rev-vdW-DF2 run on reaction of adsorbed cyclo[CCHCHCHCHCH] with adsorbed O to adsorbed cyclo[CCCHCHCHCH] and OH on Mo(321) (remark: not checked against measurements) finished: reaction energy (each species adsorbed separately) = 0.19 eV
r2SCAN+rVV10 run on amorphous phase of HfO2, reaction Hf-O + HCl → Hf-Cl + H-O of one molecule with one Hf-O bond, one bond chosen as representative, 2.1 Å long, coordination 7 O at the attacked Hf and 3 Hf at the leaving O, angles to the bond at that O 110° and 118° (remark: this method missed its lab check on reaction energies; a learned potential made the glass; other bonds change too; the search is unsure in glasses with a metal; the molecule falls apart with no barrier; the attacked bond doesn't fully break) finished: reaction energy (from the free gas and the empty glass, negative if favourable) = 1.49 eV
optB88-vdW//rev-vdW-DF2 run on surface reaction Ru(C2H5)(CO)2_ads → Ru(CO)2_ads + C2H5_ads over Ru(10-11) (remark: this method puts whole depositions too far uphill) finished: reaction energy (each species adsorbed separately) = -0.12 eV
HSE06-D3(BJ)//r2SCAN+rVV10 run on amorphous SiO2 with 4.1 OH/nm², reaction Ru(tmm)(CO)3 → Ru(tmm)(CO)2* + CO (Ru(tmm)(CO)3 = tricarbonyl(trimethylenemethane)ruthenium) at a full inhibitor layer of CF3COOH (bound by CF3COOH + OH* → C2O2F3* + H2O; 3.4 per nm²), A = 1.45 nm² per cell (remark: not checked against measurements; one patch of a glass that a learned potential made; the separated products may be too high; the slab has a lower form) finished: reaction energy (from the separated reactants to the separated products) = 1.94 eV
rev-vdW-DF2//r2SCAN+rVV10 run on clean (110) facet of W, reaction [C2H5S]* + HfCl4 → Cl* + [C2H5S]HfCl3 at a full inhibitor layer of diethyl disulfide (bound by Et2S2 → 2 C2H5S*; 2.7 per nm²), A = 1.48 nm² per cell (remark: not checked against measurements) finished: reaction energy (from the separated reactants to the adsorbed products) = -0.28 eV, reaction energy (from the separated reactants to the separated products) = 0.96 eV
rev-vdW-DF2 run on the reaction Al(N(CH3)2)(Cp)* → Al(Cp)* + N(CH3)2* on Al-terminated Al3Ti(110) (remark: this method puts whole depositions too far uphill) finished: reaction energy (each species adsorbed separately) = 0.23 eV
RPBE//rev-vdW-DF2 run on the reaction CH3CH* + O* → CH2CH* + OH* on Rh(211) (remark: not checked against measurements) finished: reaction energy (each species adsorbed separately) = -0.23 eV
optB88-vdW//rev-vdW-DF2 run on the reaction Al(CH3CH(CH2)CH3)2(Cp)* → Al(CH3CH(CH2)CH3)2* + (Cp)* on Al-terminated θ-CuAl2(001) (remark: this method puts whole depositions too far uphill) finished: reaction energy (each species adsorbed separately) = -0.34 eV
r2SCAN+rVV10//rev-vdW-DF2 run on SiBrI_ads → SiBr_ads + I_ads on silicon-terminated TaSi2(10-12) (remark: not checked against measurements; the surface itself rearranges) finished: reaction energy (each species adsorbed separately) = -1.04 eV
r2SCAN+rVV10 run on H-covered diamond(001)-2×1, reaction H* + H* → H2(g) (recombinative desorption) at the two atoms of one dimer (C-H and C-H), A = 1.01 nm² per surface cell (remark: not checked against measurements) finished: reaction energy (to the separated products) = 3.82 eV, reaction energy (to the adsorbed products, before desorption) = 3.77 eV, desorption energy of the gaseous product = 0.06 eV
optB88-vdW//r2SCAN+rVV10 run on amorphous Si3N4 with 4.3×10¹⁴ cm⁻² NH2 and 4.3×10¹⁴ cm⁻² NH, reaction N-H* + WF6 → N-WF5* + HF, A = 1.16 nm² per cell (remark: not checked against measurements; its edge-sharing tetrahedra may be unusually reactive; one patch of a glass that a learned potential made; the slab has a lower form) finished: reaction energy (from the separated reactants to the adsorbed products) = -0.56 eV, reaction energy (from the separated reactants to the separated products) = -0.24 eV, desorption energy of the gaseous product = 0.32 eV
RPBE//rev-vdW-DF2 run on splitting of Co(CO)4* into Co(CO)3* + CO* on the mixed aluminum/cobalt-terminated CoAl(110) surface (remark: this method puts whole depositions too far uphill) finished: reaction energy (each species adsorbed separately) = -0.92 eV
RPBE//r2SCAN+rVV10 run on otherwise clean Si(001)-(2×1) with a Ge top layer, reaction SiH2CH3* → SiH2* + CH3* (decomposition of an adsorbed fragment; the group's CH3 moves to a surface Ge atom that is two bonds from its site, and its Si atom bonds to a surface Ge atom that is two bonds from its site) at the two atoms of one dimer (Ge-SiH2CH3 and Ge-H), A = 2.36 nm² per surface cell (remark: not checked against measurements) finished: reaction energy (to the product, at the best site found) = 0.11 eV
PBE0-D3(BJ) on r2SCAN+rVV10 geometries run on fluorinated silica glass (SiOF) at 7 at.% F (simulated as Si36F8O68), reaction Si-O + HF → Si-F + H-O of one molecule with one Si-O bond, 3-bond average, typical sites (remark: the same calculation in r2SCAN+rVV10 missed its lab check on reaction energies; the glass is a bond-switching model) finished: reaction energy (from the free gas and the empty glass, negative if favourable) = 0.06 eV
HSE06-D3(BJ)//r2SCAN+rVV10 run on Mo native oxide, modeled as a-MoO3 with 4.1 OH/nm², reaction C3H9OSi* + H2 → C3H10OSi + H* at a full inhibitor layer of (dimethylamino)trimethylsilane (bound by SiMe3(NMe2) + H* → SiC3H9* + C2H7N; 2.7 per nm²), A = 1.46 nm² per cell (remark: r2SCAN+rVV10 missed its lab check on layers' densities and losses; one patch of a glass that a learned potential made) finished: reaction energy (from the separated reactants to the adsorbed products) = 0.25 eV, reaction energy (from the separated reactants to the separated products) = 0.96 eV, desorption energy of the gaseous product = 0.71 eV
RPBE//rev-vdW-DF2 run on elementary step Rh(CO)* → Rh* + CO* on the Al/Rh-terminated RhAl(110) slab (remark: this method puts whole depositions too far uphill) finished: reaction energy (each species adsorbed separately) = 0.15 eV
RPBE//rev-vdW-DF2 run on cyclo[CH(SiI)CHCHCHCH]* → cyclo[CH(Si)CHCHCHCH]* + I* on CsCl-type RuSi(110) with mixed Ru/Si termination (remark: not checked against measurements) finished: reaction energy (each species adsorbed separately) = 0.30 eV
rev-vdW-DF2//r2SCAN+rVV10 run on amorphous Al2O3 with 7.2 OH/nm², reaction [C2H5O]* + Hf(NMe2)4 → NMe2* + [C2H5O]Hf(NMe2)3 (Hf(NMe2)4 = tetrakis(dimethylamido)hafnium) at a full inhibitor layer of ethanol (bound by EtOH + OH* → C2H5O* + H2O; 5.4 per nm²), A = 1.11 nm² per cell (remark: not checked against measurements; in the adsorbed product the ligand only bridges to the surface; one patch of a glass that a learned potential made; the slab has a lower form) finished: reaction energy (from the separated reactants to the adsorbed products) = 0.28 eV
r2SCAN+rVV10//rev-vdW-DF2 run on Al(CH3)3* + TaI5* → Al(CH3)3I* + TaI4* on Al3Ta(110) (Al termination) (remark: this method puts whole depositions too far uphill) finished: reaction energy (each species adsorbed separately) = -0.55 eV
RPBE//rev-vdW-DF2 run on ring-opening step cyclo[CCH(O)CH2CH2CCHCH2CH]* -> CCHCH2CHCCH2CH2CHO* on the Ir(111) surface (remark: not checked against measurements) finished: reaction energy (each species adsorbed separately) = -0.07 eV
HSE06-D3(BJ)//r2SCAN+rVV10 run on clean silicon (001) 2×1 surface with SB steps of the rebonded type, reaction AsH3(g) → AsH2* + H* (dissociative adsorption) at two neighbouring rebonded atoms at a step's foot (bare Si and bare Si), A = 4.73 nm² per surface cell (remark: not checked against measurements; a structure isn't fully relaxed; the steps were kept buckled, though a level form with spins is lower in some methods) finished: reaction energy (from the separated reactants to the product) = -2.74 eV
RPBE//r2SCAN+rVV10 run on Pt(111) bearing 0.9 terrace F per nm², etch step *PtF4 + *F → PtF5(g) (the Pt is an adatom, and takes F from the terrace), surface area of 1.07 nm² per cell (remark: not checked against measurements; its electronic state is in doubt; the initial surface has a lower form; the open-shell product is less sure) finished: reaction energy (to the separated products) = 1.99 eV
optB88-vdW//rev-vdW-DF2 run on the reaction MoF6* + SiCl3* → MoF5* + SiCl3F* on Si-terminated Mo3Si(110) (remark: this method puts whole depositions too far uphill) finished: reaction energy (each species adsorbed separately) = -0.30 eV
r2SCAN+rVV10//rev-vdW-DF2 run on reaction MoH2Cp2* → MoH2(cyclo[CCHCHCHCH])(Cp)* + H* on Si-terminated hexagonal MoSi2(10-11) (remark: this method puts whole depositions too far uphill) finished: reaction energy (each species adsorbed separately) = -1.73 eV
optB88-vdW//r2SCAN+rVV10 run on amorphous Ta2O5 with 4.7 OH/nm², reaction [C2H3O2]* + Ru(tmm)(CO)3 → [C2H3O2]Ru(tmm)(CO)2* + CO (Ru(tmm)(CO)3 = tricarbonyl(trimethylenemethane)ruthenium) at a full inhibitor layer of acetic acid (bound by AcOH + OH* → C2H3O2* + H2O; 3.9 per nm²), A = 1.27 nm² per cell (remark: not checked against measurements; one patch of a glass that a learned potential made; the slab has a lower form) finished: reaction energy (from the separated reactants to the adsorbed products) = 0.21 eV, reaction energy (from the separated reactants to the separated products) = 0.59 eV
optB88-vdW//rev-vdW-DF2 run on the reaction Ti(HI)N* → TiN* + HI* on N/Ti-terminated TiN(100) (remark: this method puts whole depositions too far uphill) finished: reaction energy (each species adsorbed separately) = 0.41 eV
PBE0-D3(BJ) on r2SCAN+rVV10 geometries run on Si27C18O45H54 model of porous organosilicate glass (SiCOH) with two methyls for every three silicon atoms, reaction Si-O + HCl → Si-Cl + H-O of one molecule with one Si-O bond, one typical bond, r = 1.62 Å, θ(Si–O–Si) = 150°, nearest neighbors of attacked Si: 3 O and 1 C, of leaving O: 2 Si (remark: the same calculation in r2SCAN+rVV10 missed its lab check on reaction energies; the glass is a bond-switching model) finished: reaction energy (from the free gas and the empty glass, negative if favourable) = 0.39 eV
r2SCAN+rVV10 run on amorphous InGaZnO4 with 6.9 OH per nm², reaction MoO2Cl2 → MoO2Cl* + Cl* at a full inhibitor layer of aniline (bound by aniline + OH* → C6H6N* + H2O; 4.3 per nm²), 1.16 nm² cell (remark: not checked against measurements; one patch of a glass that a learned potential made; the slab has a lower form) finished: reaction energy (from the separated reactants to the adsorbed products) = -0.70 eV
HSE06-D3(BJ)//r2SCAN+rVV10 run on H/GaN(0001), with the reaction site excluded from the H coverage, reaction OH* + H* → H2O(g) (recombinative desorption) at two neighbouring top atoms (Ga-OH and Ga-H), 3/4 ML H, 1.05 nm² supercell (remark: not checked against measurements) finished: reaction energy (to the separated products) = 2.87 eV, reaction energy (to the adsorbed products, before desorption) = 1.62 eV, desorption energy of the gaseous product = 1.25 eV
rev-vdW-DF2//r2SCAN+rVV10 run on clean silicon (001) 2×1 surface under an equibiaxial in-plane strain of −1.5%, reaction Bi (second layer) + Si (top layer) → Bi (top layer) + Si (second layer) (direct exchange between the top two layers; the two bonded atoms swap places directly, with no adatom or vacancy to help), A = 2.29 nm² per surface cell (remark: not checked against measurements) finished: reaction energy = -1.56 eV
optB88-vdW//rev-vdW-DF2 run on the reaction SiH4* + F* → SiH3* + HF* on Si-terminated C54-TiSi2(111) (remark: not checked against measurements; a pose with a barely broken bond is lower) finished: reaction energy (each species adsorbed separately) = 0.89 eV
optB88-vdW//rev-vdW-DF2 run on elementary step CH2C(O)CHC(O)CHO* + O* → CH2C(O)CHC(O)CO* + OH* on Cu(111) (remark: not checked against measurements) finished: reaction energy (each species adsorbed separately) = -0.06 eV